MgAg2Cd (Fm-3m) / DFT-r2SCAN / electron–phonon coupling constant times mean square phonon energy 56 meV² / logarithmic moment ω_log of the Eliashberg spectral function at the r2SCAN level, after any spin-orbit correction 9.3 meV
Al5 Sc1 Ti2 (I4/mmm, #139) / DFT-r2SCAN / electron–phonon coupling constant times mean square phonon energy 226 meV² / logarithmic moment ω_log of the Eliashberg spectral function at the r2SCAN level, after any spin-orbit correction 25.2 meV